## LaInGa (Imma, orthorhombic)
r²SCAN results
λ_dip (reflectance): 520 nm
reflectance at the dip: 44 %

## Fe2GaSi (Pm-3m)
r²SCAN results
λ_dip (reflectance): 460 nm
reflectance at the dip: 40 %